DFT results

half-Heusler lithium zinc phosphide, 3 GPa
functional: hybrid DFT (HSE06)
theoretical smallest direct gap: 2.759 eV

TiNbWAl [P4mm, #99], 7.5 GPa
functional: hybrid DFT (HSE06)
lowest optical phonon at the zone centre (negative if imaginary): 157.1 cm⁻¹

AgBSSe [I212121, #24]
functional: DFT (r2SCAN)
static dielectric constant: 10

Fr2CaZnI6 [P-3m1, #164]
functional: r2SCAN+SOC
formation energy: -1.6 eV per atom

ordered In0.2Ga0.2Al0.6Sb [R3m, #160]
functional: r2SCAN+D3(BJ)
remark: doubtful: it includes the strain energy of another functional's geometry
formation energy: -0.2 eV per atom

Ni2CuGa [I4/mmm]
functional: DFT-PBEsol
density of states within about 0.2 eV of the Fermi level: 0.340 states/eV per atom
mean Fermi velocity: 6.725 10⁵ m/s
shear modulus (Hill average): 76.38 GPa
Young's modulus (Hill average): 202.4 GPa
elastic constant C11: 273.9 GPa
elastic constant C12: 130.4 GPa

TiVC [Pmn21, #31]
functional: PET-OMAD-S (machine-learned potential)
lowest optical phonon at the zone centre (negative if imaginary): 130.3 cm⁻¹

Nb3Ru [Fm-3m, #225], 15 GPa
functional: HISS
theoretical band gap: 0.0 eV

Zr2VC3 [P-3m1, #164]
functional: PET-OMAD-S (machine-learned potential)
remark: without LO-TO splitting
highest zone-center phonon: 650 cm⁻¹

Mg6GaSn [P4/mmm]
functional: DFT (LDA)
formation energy: -0.1 eV per atom

ordered Cd0.4Zn0.6S0.4Se0.6 [R3m, #160]
functional: DFT (LDA)
volume: 23 Å³ per atom

ordered In0.5Al0.5P0.5Sb0.5 [P21/m, #11]
functional: DFT-PBEsol
density of states within about 0.2 eV of the Fermi level: 0.296 states/eV per atom

BaSrMgB2S6 [Cm, #8], biaxially strained by +1% in the (100) plane
functional: DFT (r2SCAN)
energy relative to the unstrained cell: 1.476 meV/atom
mean in-plane stress, positive in tension: 1.058 GPa

ordered Mg0.2Zn0.8O [I-4, #82]
functional: DFT (r2SCAN)
lowest optical phonon at the zone centre (negative if imaginary): 135.4 cm⁻¹
mean electronic relative permittivity: 3.952
long-wavelength refractive index (mean over directions): 1.988

WMo8 [I4/mmm, #139], biaxially strained by +1.2% in the (100) plane
functional: DFT (r2SCAN)
remark: without LO-TO splitting
highest zone-center phonon: 265 cm⁻¹

sodium tellurite (Na2TeO3) [P321, #150]
functional: AM05
theoretical smallest direct gap: 3.429 eV